crystal  symmetry  system  functional  remark  result
Rh(111) (clean surface)  -  ordered monolayer of the carboxylic acid C7H6O2 (R-COOH → RCOO* + ½ H2, R = phenyl), areal density 4.6 nm⁻², 2-molecule supercell  BEEF-vdW on rev-vdW-DF2 geometries  not checked against measurements  average reaction energy per adsorbate (uncoated surface and gas as reference, negative = favourable) -0.73 eV; work function Φ of the uncoated substrate 5.36 eV
a-In–Ga–Zn–O with cation ratio In:Ga:Zn = 2:1:3  -  O atom (bonded to 2 In and 2 Zn; 3.35 Å from the defect) at an O vacancy (charge +2; the missing O was bonded to 3 In and 1 Zn; nearest metals In at 2.3 Å, In at 2.3 Å, In at 2.4 Å, Zn at 2.8 Å and Zn at 3.3 Å)  DFT-r2SCAN  such values missed their lab check; a learned potential made the glass  nuclear quadrupole coupling constant C_Q of ¹⁷O 2.89 MHz; electric field gradient asymmetry parameter 0.72
aqueous-phase scission of the germanium–silicon bond in GeH2F-SiH3 (a molecular model for SiGe) by HF  -  adduct-free direct pathway, 1 M etchant, 3 added explicit waters  DLPNO-CCSD(T)/CBS//B3LYP-D4 plus ωB97M-V/SMD solvation  this method missed its lab check; ωB97M-V's barriers for Ge and SiGe are far above those from measured etch rates  Δ‡G at 25 °C (greatest increase from the reactants or any preceding local minimum) 174.3 kJ/mol; decadic logarithm of the Eyring–Polanyi rate per bond in s⁻¹ at 25 °C with etchant at 1 mol dm⁻³ -17.7
ordered In0.75Al0.25As  P-43m  Nb substituting for In, alloy with ordered site occupancies  r²SCAN+rVV10  -  nearest-neighbor Nb-As distance (charge state +2) 2.50 angstrom; niobium displacement from the lattice site in the +2 charge state 0.02 angstrom; nearest-neighbor Nb-As distance (charge state +1) 2.54 angstrom; niobium displacement from the lattice site in the +1 charge state 0.01 angstrom; nearest-neighbor Nb-As distance (charge state 0) 2.57 angstrom; niobium displacement from the lattice site in the 0 charge state 0.01 angstrom
AlClF(a) → AlCl(a) + F(a) on the Al-terminated (100) face of NiAl  -  -  harmonic transition-state theory on RPBE//rev-vdW-DF2  -  log₁₀ of the forward rate constant k_f (s⁻¹) at 200 °C 9.3; log₁₀ of the forward rate constant k_f (s⁻¹) at 300 °C 10.0; log₁₀ of the forward rate constant k_f (s⁻¹) at 400 °C 10.4; log10 of the reverse reaction rate per site in s⁻¹ at unit coverages and 300 °C 4.7
substitutional B on an Si site at the coincidence interface between tetragonal MoSi2(110) and Ru(0001)  -  A = 1.24 nm² per solute, coincidence lattice of 7:19 surface meshes, azimuthal rotation 4.2°, Ru strained by 1.6% and 1.3%  RPBE  not checked against measurements; an idealized interface, with no sites tried inside the Ru  segregation energy at the most stable site, relative to a substitutional site in bulk MoSi2 (negative = favorable segregation) -0.65 eV
MoO2Cl2 adsorbed on Pt(111)-(2×2)-O with 0.25 ML O in fcc hollows  -  intact molecule, surface coverage 0.94 nm^-2  r²SCAN+rVV10  not checked against measurements; the program warned about an electronic state; a bond of the surface opens  adsorption energy, negative when adsorption is favourable -2.07 eV
a-In–Ga–Zn–O with cation ratio In:Ga:Zn = 10:1:1  -  O atom (bonded to 2 In and 1 Ga; 2.65 Å from the defect) at an O vacancy (charge +2; the missing O was bonded to 4 In; nearest metals In at 2.1 Å, In at 2.2 Å, In at 2.5 Å, In at 2.6 Å and Zn at 3.4 Å)  DFT-r2SCAN  such values missed their lab check; a learned potential made the glass  nuclear quadrupole coupling constant C_Q of ¹⁷O 6.07 MHz; electric field gradient asymmetry parameter 0.24
a-In–Ga–Zn–O with cation ratio In:Ga:Zn = 3:1:1  -  Ga atom (neighbours O at 1.87, 1.87, 1.93, 1.93 and 2.09 Å; nearest metal Zn at 2.92 Å), defect-free, melt-quenched sample 7  HSE06 ΔSCF on r²SCAN geometries  not checked against measurements; a learned potential made the glass  Ga 2p core-level shift (CLS) from the mean Ga binding energy in the pristine film -0.30 eV
vacant O site near the boundary between Al2O3 and GaN(0001)  -  interface 1, GaN (0001) (Ga face)/amorphous Al2O3, d = 4.8 Å into the Al2O3  DFT-r2SCAN  one site in one model; shallow levels aren't counted; a lower state of another sort isn't counted; a lower structure may be missing  equilibrium charge state with E_F = E_VBM of GaN 2 e; lowest-energy charge state with the Fermi level at the GaN CBM 0.00 e
single Ag adatom on 3% biaxially tensile-strained Au(111)  -  -  RPBE  the same calculation in r2SCAN+rVV10 missed its lab check on metal adatoms  adatom adsorption energy E_ads (gas-phase atom as zero, negative if bound) -1.719 eV
wurtzite aluminum nitride  -  defect pair of Hf substituting for Al and Ga substituting for Al, charge 0, spin 1/2, about C1 symmetry, nucleus: Hf with 5 N at 2.02 to 2.94 Å, part of the defect and with the most spin  DFT-HSE06  -  spin-up minus spin-down electron count in the atom's Voronoi cell 0.324 electrons; s-orbital spin population in the atom's PAW sphere 0.004 electrons; local p-channel spin population (PAW-sphere projection) 0.015 electrons; d-projected spin magnetization within the atom's PAW sphere 0.185 electrons